DFT results

HSE06 hybrid DFT gives the (11-20) facet of CuNd3GeS7 in P6_3 (terminated by Nd over NdS, from the bulk band edges) (remark: 4f levels left out) an E_vac − E_CBM of 2.08 eV.
r2SCAN meta-GGA gives the (11-20) facet of 10H-ZnS in P6_3mc (terminated by ZnS over ZnS, from the bulk band edges) an E_vac − E_CBM of 3.61 eV. In the lab, ZnS (cubic, F-43m) shows an electron affinity of 3.9 eV (298 K).
HSE06 hybrid DFT gives the (010) facet of Sr6Si2O in P2_1/c (terminated by Sr over Sr and Si, from the bulk band edges) an E_vac − E_CBM of 1.49 eV.
r2SCAN+U predicts that the (100) facet of BaCoSe2O6 in Pnma (terminated by SeO2 over O, from the bulk band edges) has an E_vac − E_CBM of 2.95 eV.
HSE06 hybrid DFT gives the (100) facet of HfSrGe2O7 in C2 (terminated by GeO over O, from the bulk band edges) an E_vac − E_CBM of 3.25 eV.
HSE06 hybrid DFT gives the (301) facet of In2GeS4 in Pnma (terminated by 2 S over 2 S and In, from the bulk band edges) an E_vac − E_CBM of 4.93 eV.
r2SCAN+rVV10 predicts that the (001) surface of ZrP2S8 in P-4n2 (ending in half a plane of S over P, from the bulk band edges) has an E_vac − E_CBM of 4.54 eV.
HSE06 hybrid DFT gives the (10-10) surface of FePtSbO6 in P-31c (ending in PtO2 (out of PtSbO4) over SbO2 (out of PtSbO4) and Fe2O4, from the bulk band edges) an E_vac − E_CBM of 4.38 eV.
r2SCAN+rVV10 gives the (110) surface of Cs2Ge2Se5 in C2/c (ending in Cs over Se and 2 Se, from the bulk band edges) an E_vac − E_CBM of 2.31 eV.
r2SCAN meta-GGA gives the (110) facet of IrCuSr3O6 in C2/c (terminated by O over Sr, from the bulk band edges) an E_vac − E_CBM of 3.10 eV.
HSE06 hybrid DFT predicts that the (001) facet of NbAlSrO5 in C2/c (terminated by a half layer of SrAlO over O, from the bulk band edges) has an E_vac − E_CBM of 2.48 eV.
HSE06 hybrid DFT predicts that the (010) surface of H5As3O10 in P-1 (ending in H over O and H, from the bulk band edges) has an E_vac − E_CBM of 3.02 eV.
r2SCAN+U gives the (001) facet of VMg4O5 in I4/m (terminated by VMg4O5 over VMg4O5, from the bulk band edges) an E_vac − E_CBM of -0.14 eV.
HSE06 hybrid DFT gives the (101) facet of Ba8Sb4H2O in I4/mmm (terminated by BaO over Ba, from the bulk band edges) an E_vac − E_CBM of 1.32 eV.
HSE06 hybrid DFT predicts that the (11-2) facet of HfTeO5 in C2/c (terminated by 2 O over O, from the bulk band edges) has an E_vac − E_CBM of 4.52 eV.
HSE06 hybrid DFT predicts that the (0001) facet of rhombohedral Sb2Se3 in R-3m (terminated by Se over Sb, from the bulk band edges) has an E_vac − E_CBM of 4.90 eV. Experiment gives Sb2Se3 (Pnma) an electron affinity of 4.15 eV.
r2SCAN meta-GGA predicts that the (100) facet of NbTaCu6S8 in P-4m2 (terminated by a half layer of Cu2S2 over CuNbS2, Cu2S2 and CuTaS2, from the bulk band edges) has an E_vac − E_CBM of 3.14 eV.
r2SCAN+U gives the (100) facet of Sn2CoO5 in Cmcm (terminated by a half layer of Sn2CoO5 over Sn2CoO5, from the bulk band edges) an E_vac − E_CBM of 4.31 eV.
r2SCAN meta-GGA predicts that the (10-11) facet of Ta2ZnBa3O9 in P-3m1 (terminated by a half layer of ZnO2 over BaO, from the bulk band edges) has an E_vac − E_CBM of 1.70 eV.
r2SCAN+U gives the (210) facet of CoSb2O4 in P4_2/m (terminated by SbO2 over SbO2, SbO (out of SbO2), O, Co2Sb2, O, O, 2 O (out of SbO2), 2 O (out of SbO2), Sb (out of SbO2) and 2 Co, from the bulk band edges) an E_vac − E_CBM of 4.08 eV.
HSE06 hybrid DFT predicts that the (201) facet of Al4Sc2Sr6O15 in C2 (terminated by O (out of SrAlO) over SrO, SrAl (out of SrAlO) and O, from the bulk band edges) has an E_vac − E_CBM of 1.29 eV.
HSE06 hybrid DFT gives the (010) facet of RhLa2SrO6 in P2_1/c (terminated by O over O and LaO, from the bulk band edges) an E_vac − E_CBM of 3.46 eV.
r2SCAN+U predicts that the (110) facet of Ni9ZnO10 in P-1 (terminated by Ni5O5 over ZnNi4O5, from the bulk band edges) has an E_vac − E_CBM of 2.04 eV.
HSE06 hybrid DFT gives the (101) facet of ZrBaO3 in Imma (terminated by BaO over ZrO2, from the bulk band edges) an E_vac − E_CBM of -0.08 eV.
HSE06 hybrid DFT gives the (001) surface of Tb3Si2S8I in C2/c (ending in Si over S, from the bulk band edges) (remark: 4f levels left out) an E_vac − E_CBM of 3.76 eV.
HSE06 hybrid DFT predicts that the (0001) facet of Nb10BaSiO19 in P6_3 (terminated by a half layer of Ba over 3 O, from the bulk band edges) has an E_vac − E_CBM of 3.84 eV.
HSE06 hybrid DFT gives the (100) facet of In3P2O8 in I-43d (terminated by 0.5 In (out of 3 In) over a half layer of O, P, 2 O, 2.5 In (out of 3 In) and 2 O, from the bulk band edges) an E_vac − E_CBM of 2.58 eV.
r2SCAN meta-GGA predicts that the (031) facet of Ge5Si11 in P1 (terminated by Ge5Si11 over Ge5Si11, from the bulk band edges) has an E_vac − E_CBM of 4.23 eV.
HSE06 hybrid DFT gives the (001) facet of AgY3O6 in P-1 (terminated by a half layer of Ag over O, from the bulk band edges) an E_vac − E_CBM of 4.44 eV.
r2SCAN meta-GGA gives the (01-18) facet of delafossite-type TaCuN2 (terminated by N over CuTa, from the bulk band edges) an E_vac − E_CBM of 4.32 eV.
HSE06 hybrid DFT predicts that the (10-11) facet of SnLa3O6 in R-3 (terminated by O over La, from the bulk band edges) has an E_vac − E_CBM of 0.52 eV.
r2SCAN meta-GGA gives the (11-20) facet of CrCuSe2 in R3m (terminated by CrCuSe2 over CrCuSe2, from the bulk band edges) an E_vac − E_CBM of 4.72 eV.